DFT results

orthorhombic H2O2Sr in Pnma, scandium substituting for strontium (ScSr), substitution level 1/8
functional: DFT-HSE06
mean distance from the doped site to its 11 nearest neighbours: 2.363 Å
change in volume per atom: 4.490 %